{"formula": "C2SnTi3 MAX phase", "sg": "#194", "xc": "r²SCAN", "resistivity from phonons at 300 K (in the basal plane) [μΩ cm]": 13.65, "resistivity from phonons at 300 K (along c) [μΩ cm]": 21.59, "electron-phonon coupling constant λ": 0.251, "electrons' mean free path at 300 K [nm]": 11.50}
{"formula": "rhombohedral AuSbSn2", "sg": "#166", "case": "under biaxial strain of +3% in the (0001) plane", "xc": "GGA-PBEsol", "density of states within about 0.2 eV of the Fermi level [states/eV per atom]": 0.458, "mean Fermi velocity [10⁵ m/s]": 9.172, "energy relative to the unstrained cell [meV/atom]": 4.425, "mean in-plane stress, positive in tension [GPa]": 1.233}